Computed values

GGA-PBEsol run on AlLuY2O in P4/mmm, #123, at 5 GPa finished: atomic volume = 19.0 A^3/atom
HSE run on Nb2Ru in I4/mmm finished: heat of formation = -0.32 eV/atom
PET-OMat-S (machine-learned potential) run on GaB4P4Sb in I-4, #82 finished: K_0 = 122 GPa
MACE-MPA-0 (machine-learned potential) run on ZnV2O6 in Amm2, -1% biaxial strain in the (001) plane finished: E(ε) − E(0) = 1.496 meV per atom, average in-plane stress (σ_xx + σ_yy)/2 (tensile > 0) = -1.518 GPa
vdW-DF-cx run on B3AlNSb3 in R3m, #160 finished: N(E) within ~0.2 eV of E_F = 0.268 states/eV per atom
GGA-PBEsol run on GaIr2Sc in Fm-3m, #225, +2% biaxial strain in the (110) plane finished: atomic volume = 15.1 A^3/atom
LDA run on MgB2C2 in Pnnm, at 20 GPa finished: theoretical direct gap E_g,dir = 1.771 eV
HISS run on In5As2Sb3 in Imm2, #44, -1.5% biaxial strain in the (001) plane finished: theoretical direct gap E_g,dir = 0.481 eV, E(ε) − E(0) = 3.589 meV per atom, average in-plane stress (σ_xx + σ_yy)/2 (tensile > 0) = -1.240 GPa [measured: unstrained InAs0.4Sb0.6 (alloy, F-43m): optical gap 0.1 eV (298 K, approximate composition of gap minimum; may be raised by Moss-Burstein shift, optical absorption)]
MACE-MPA-0 (machine-learned potential) run on AlCoPt2 in P4/mmm, #123 finished: lowest q = 0 optical phonon frequency ν_opt (minus sign if imaginary) = 80.26 cm-1
GGA-PBEsol run on Sc3LaSe4O4 in C2, #5 finished: heat of formation = -2.43 eV/atom
OFR2 run on HfTaNb2N4 in P4mm finished: atomic volume = 10.8 A^3/atom
GGA-PBEsol run on TiSiC2 in P3m1, #156, at 3 GPa finished: theoretical direct gap E_g,dir = 1.028 eV